Computed values

Crystal; Symmetry; System; Theory; Remark; Result; measured
monoclinic hafnium oxide; P2_1/c; pair made of a substitutional sulfur impurity at the oxygen site and a substitutional lanthanum impurity at the hafnium site; hybrid DFT (HSE06); "La_Hf–S_O(+5) may not be converged; the host may rearrange around La_Hf–S_O(+5); a level of La_Hf–S_O may be missing"; "metastable ε(+5/+4) − E_v 1.81 eV; metastable E_c − ε(+5/+4) 3.88 eV"; -
(001) germanium-III surface; -; terminated by Ge over Ge, from the bulk band edges; DFT (r2SCAN); -; CBM depth below vacuum 4.51 eV; Ge (Fd-3m): electron affinity 4.13 eV (300 K)
(100) Au3 La4 Ru1 surface; Pm; terminated by La over Ru and, on the other side, terminated by LaAu over Au; DFT (r2SCAN); -; "average surface energy 0.87 J/m2; average isotropic surface stress (positive = tensile) 1.2 N/m"; -
(011) Ho6 Ni2 Sn1 surface; Immm; terminated by a half-occupied layer of Sn over Ho; DFT (r2SCAN); -; workfunction 3.27 eV; -
Bi2S0.75Se2.25; Pnma; randomly substituted solid solution; hybrid DFT (HSE06); -; "calculated E_g^SOC 1.20 eV; calculated minimum vertical gap between the valence and conduction bands 1.76 eV; calculated E_g bowing factor 0.25 eV"; -
(001) Mg2 Rh1 surface; I4/mmm; terminated by Mg over Rh; DFT (r2SCAN); -; workfunction 3.16 eV; -
HfZrO4 (HZO); Pc; pair made of a hafnium vacancy defect and a substitutional tantalum impurity at the hafnium site, ordered alloy phase; PBE0; v_Hf can rearrange into a lower defect; "E_bind (> 0 is attractive) for Ta_{Hf}[+1] + Vac_{Hf}[−2] → (Ta_{Hf}-Vac_{Hf})[−1] 0.56 eV; E_bind (> 0 is attractive) for Ta_{Hf}[+1] + Vac_{Hf}[−4] → (Ta_{Hf}-Vac_{Hf})[−3] 0.83 eV"; -
YRhIr; Imma; (001) surface, ending in half a plane of Rh over Y; DFT (r2SCAN); -; γ_surf 2.02 J/m2; -
Be1 Cd3 S4; I-42m; substitutional lithium impurity at the beryllium site; r2SCAN with HSE06 band edges; -; "ε(+1/−1) − E_v 0.33 eV; E_c − ε(+1/−1) 2.38 eV"; -
(110) Ce1 I4 Sr1 surface; C2/c; terminated by SrI over I; DFT (r2SCAN); -; γ_surf 0.20 J/m2; -
Cu2 Se3 Ti1; C2/m; selenium vacancy defect, 4i position, fractional coordinates 0.42, 0, 0.64; r2SCAN with HSE06 band edges; -; "unpaired electron count at charge +2 0.00; unpaired electron count at charge +1 1; unpaired electron count at charge 0 0.00; unpaired electron count at charge -1 1"; -
quartz (silica); P3_221; pair made of a substitutional sulfur impurity at the oxygen site and a substitutional carbon impurity at the oxygen site; PBE0; the host may rearrange around C_O–S_O(+2); E_bind (> 0 is attractive) for C_{O}[+2] + S_{O}[0] → (C_{O}-S_{O})[+2] 2.11 eV; -